With HSE06, we obtain for defect complex of a threefold-coordinated vacancy and an adjacent titanium impurity in HfO$_{2}$ at Δμ(O) = −4 eV a first-electron relaxation energy of 1.05 eV, a first-electron optical trap depth of 3.53 eV and an E$_{b}$ of 0.527 eV. Calculations on 3-fold coordinated V$_{O}$ in ZrO$_{2}$ for Δμ(O) = −4 eV with VASP (PBEsol, Makov-Payne) yield a first-electron relaxation energy of 0.931 eV, a first-electron optical trap depth of 1.99 eV, an effective correlation energy U of 0.455 eV and an E$_{b}$ of 0.000 eV. With VASP (PBEsol, Makov-Payne), we obtain for fourfold vacancy in Y2O3 at Δμ(O) = −4.5 eV a first-electron relaxation energy of 0.827 eV, a first-electron optical trap depth of 2.92 eV and an E$_{b}$ of 0.000 eV.